DFT results

Formula; Space group; Method; Energy relative to the P63mc (form 1) structure [meV/atom]
3C-silicon carbide; F4̄3m, no. 216; PBE+D3(BJ); -0.94